{"formula": "TaNbCN", "sg": "P3m1", "xc": "LDA (VWN)", "DOS within ~0.2 eV of EF [states/eV per atom]": 0.610, "⟨vF⟩ [10⁵ m/s]": 3.761}
{"formula": "Cd₂BiCl", "sg": "R3̄m", "xc": "rSCAN", "DOS within ~0.2 eV of EF [states/eV per atom]": 0.298, "⟨vF⟩ [10⁵ m/s]": 7.130}
{"formula": "ThZn₂", "sg": "P6/mmm", "case": "+2.4% [11̄00]/[112̄0] shear strain", "xc": "rev-vdW-DF2", "DOS within ~0.2 eV of EF [states/eV per atom]": 1.104}
{"formula": "iron", "sg": "Fm3̄m", "xc": "DFT (LDA)", "remark": "doubtful", "DOS within ~0.2 eV of EF [states/eV per atom]": 1.569, "⟨vF⟩ [10⁵ m/s]": 3.890, "isotropic shear modulus μ (Hill approximation) [GPa]": 200.6, "aggregate Young's modulus Y (VRH) [GPa]": 504.0, "elastic stiffness constant C11 [GPa]": 507.2, "elastic stiffness constant C12 [GPa]": 263.2, "observed": "Fe (Im-3m): shear modulus 82 GPa (polycrystal, electrolytic), Young's modulus 211.4 GPa (293 K, soft iron)"}
{"formula": "HfTiGe₂", "sg": "Cmmm", "case": "+3% uniaxial deformation along [010]", "xc": "vdW-DF-C09", "DOS within ~0.2 eV of EF [states/eV per atom]": 0.463, "energy relative to the unstrained structure [meV atom⁻¹]": 5.058, "uniaxial stress (+ tensile, − compressive) [GPa]": 2.913}
{"formula": "Sn3Ge2Si", "sg": "Cm", "case": "-3.6% uniaxial strain along [100]", "xc": "vdW-DF-cx", "DOS within ~0.2 eV of EF [states/eV per atom]": 0.085}
{"formula": "SrZrPd4Si4", "sg": "P4mm", "xc": "rev-vdW-DF2", "DOS within ~0.2 eV of EF [states/eV per atom]": 0.529}
{"formula": "K₂PbIF₆", "sg": "Fm3̄m", "xc": "LAK", "DOS within ~0.2 eV of EF [states/eV per atom]": 0.904}
{"formula": "TaNbP2", "sg": "P3m1", "xc": "DFT (PBE)", "remark": "doubtful", "DOS within ~0.2 eV of EF [states/eV per atom]": 0.411}
{"formula": "B19 MoIr", "sg": "Pmma", "xc": "r2SCAN+rVV10", "DOS within ~0.2 eV of EF [states/eV per atom]": 0.661, "⟨vF⟩ [10⁵ m/s]": 5.865}
{"formula": "MoVS₂Se₂", "sg": "P3m1", "case": "+2.4% isotropic strain within the (0001) plane", "xc": "PBE+D3(BJ)", "remark": "doubtful: the average over energy may be far from the value at the Fermi level itself, and can even change the other way", "DOS within ~0.2 eV of EF [states/eV per atom]": 0.303, "spin polarization near the Fermi level [%]": -52.51}
{"formula": "Cd₂AsF", "sg": "P6̄m2", "xc": "PBEsol+D3(BJ)", "DOS within ~0.2 eV of EF [states/eV per atom]": 0.131}
{"formula": "L12 MnPt₃", "sg": "Pm3̄m", "case": "at a pressure of 12 GPa", "xc": "DFT (PBE)", "DOS within ~0.2 eV of EF [states/eV per atom]": 0.781, "⟨vF⟩ [10⁵ m/s]": 4.196, "spin polarization near the Fermi level [%]": 32.52, "maximum local spin moment [μ_B]": 3.662, "observed": "MnPt3 (Cu3Au type, Pm-3m) at ambient pressure: ordered moment 3.6 μB (for Mn, 77 K, atomically ordered)"}
{"formula": "Ni2Al5", "sg": "I4/mmm", "case": "+2.4% uniaxial strain along [110], other dimensions held", "xc": "DFT (PBEsol)", "DOS within ~0.2 eV of EF [states/eV per atom]": 0.323, "uniaxial stress (+ tensile, − compressive) [GPa]": 4.551}
{"formula": "Ti₂CN", "sg": "R3̄m", "xc": "DFT (PBEsol)", "DOS within ~0.2 eV of EF [states/eV per atom]": 0.321, "⟨vF⟩ [10⁵ m/s]": 6.105}
{"formula": "ZrMoCl₄", "sg": "P2/m", "xc": "DFT (LDA)", "DOS within ~0.2 eV of EF [states/eV per atom]": 0.331}
{"formula": "Bi₂TeSe", "sg": "R3̄m", "xc": "DFT (r2SCAN)", "DOS within ~0.2 eV of EF [states/eV per atom]": 0.510}
{"formula": "WMoGeSi₃", "sg": "Amm2", "case": "ε = -2.25% along [010], all other strain components zero", "xc": "DFT (r2SCAN)", "remark": "doubtful", "DOS within ~0.2 eV of EF [states/eV per atom]": 0.083}
{"formula": "TaSbI", "sg": "P3m1", "xc": "DFT (r2SCAN)", "DOS within ~0.2 eV of EF [states/eV per atom]": 0.649, "⟨vF⟩ [10⁵ m/s]": 4.509}
{"formula": "FePtPd", "sg": "P3m1", "case": "same cell size and shape as FePtNi", "xc": "DFT (PBE)", "DOS within ~0.2 eV of EF [states/eV per atom]": 0.745, "⟨vF⟩ [10⁵ m/s]": 4.762, "spin polarization near the Fermi level [%]": -45.19, "maximum local spin moment [μ_B]": 2.902, "ħω_p (directional average) [eV]": 6.952, "Drude plasma frequency for light polarized in the basal plane [eV]": 7.598}
{"formula": "monoclinic cobalt monogermanide", "case": "+3% isotropic strain within the (001) plane", "xc": "DFT (PBE)", "DOS within ~0.2 eV of EF [states/eV per atom]": 0.684, "energy relative to the unstrained structure [meV atom⁻¹]": 20.38, "average of the two in-plane principal stresses (tension taken as positive) [GPa]": 7.796}
{"formula": "Ni₃Co₃Al₂", "sg": "P6̄m2", "xc": "DFT (r2SCAN)", "DOS within ~0.2 eV of EF [states/eV per atom]": 0.741, "spin polarization near the Fermi level [%]": -61.55, "maximum local spin moment [μ_B]": 1.550}
{"formula": "tantalum nitride", "sg": "P6₃/mmc", "xc": "DFT (PBEsol)", "DOS within ~0.2 eV of EF [states/eV per atom]": 0.233, "⟨vF⟩ [10⁵ m/s]": 5.420}
{"formula": "Ni4AgCuSb2", "sg": "Pm", "xc": "DFT (PBEsol)", "DOS within ~0.2 eV of EF [states/eV per atom]": 0.600}